Computed values

Formula & Space group & Theory & Modulus of rigidity [GPa] & Young's modulus E [GPa] \\
\hline
Al$_7$Au$_{23}$La$_{16}$SiI & P1, triclinic & r2SCAN meta-GGA & 23 & 63 \\
Li$_2$MgBr$_4$ (lithium magnesium bromide) & Fmmm, orthorhombic & r²SCAN+rVV10 & 18 & 45 \\
Hf$_2$GaGe (hafnium gallium germanide) & Pmma, orthorhombic & r2SCAN meta-GGA & 71 & 181 \\
ZnGaO(BO3) & Pnma & r2SCAN meta-GGA & 68 & 182 \\
Y-Ni-Pd compound Y$_3$NiPd & R$\bar{3}$, rhombohedral & r2SCAN meta-GGA & 9 & 27 \\
InPaO$_3$ (indium protactinium oxide) & Pm$\bar{3}$m, cubic & r2SCAN meta-GGA & 56 & 149 \\
Y$_5$Ru$_2$Sb (yttrium ruthenium antimonide) & I4/mcm, tetragonal & r2SCAN meta-GGA & 25 & 66 \\
Zr4SnC3 & P63/mmc & GGA-PBEsol & 121 & 294 \\
LaAgO$_3$ (lanthanum silver oxide) & Pbcm, orthorhombic & r2SCAN meta-GGA & 49 & 129 \\
CsLuHf2O6 & Pmm2 & r2SCAN meta-GGA & 24 & 62 \\
Ca$_3$GeSe$_3$S & I$\bar{4}$, tetragonal & r²SCAN+rVV10 & 32 & 80 \\
Ba3SbTe & P3m1 & r²SCAN+rVV10 & 7 & 18 \\